Computed values

crystal  space group  case  theory  remark  surface energy [J/m²]  expt.
CoPd  R3̄m, no. 166  (112̄0) slab, 4.0 Å film  PBE  -  1.8  -
PdTe₂  Pa3̄, no. 205  (111) slab, 11.4 Å film  r2SCAN+D3(BJ)+SOC  doubtful: it includes the strain energy of another functional's geometry  0.7  -
r-TiAl₂  -  (001) slab, 12.0 Å film  PBE  -  1.6  -
wurtzite CdTe  P63mc  (10-10) surface, 8.1 Å film  PW91  doubtful: it includes the strain energy of another functional's geometry  0.2  -
4H-Ag  -  (0001) slab, 16.9 Å film  PBEsol  -  1.0  Ag (phase not stated): mean surface energy = 1.12 J/m² (at melting point)
MnNiSeTe  P3m1  (11-20) surface, 7.8 Å film  PBE  doubtful  0.2  -
ScAlN2  R-3m  (11-20) surface, 9.2 Å film  PET-MAD-S 1.6 (machine-learned potential)  -  2.9  -
Ru₂Al₃  I4/mmm, no. 139  (001) slab, 21.5 Å film  PBE  -  1.3  -
stishovite (SiO₂)  -  (110) slab, 14.8 Å film  LDA  doubtful: it includes the strain energy of another functional's geometry  1.9  SiO2 (phase not stated): mean surface energy = 0.287 J/m²
face-centered cubic Au  -  (111) slab, 12.0 Å film  LDA  doubtful: it includes the strain energy of another functional's geometry  1.2  Au (fcc, Fm-3m): mean surface energy = 1.4 J/m² (solid surface tension)
ThCr2Si2-type ScCo₂Si₂  -  (100) slab, 5.6 Å film  PBEsol  -  2.6  -
MoPt2-type VNi₂  -  (001) slab, 11.3 Å film  r2SCAN  doubtful: it includes the strain energy of another functional's geometry  3.0  -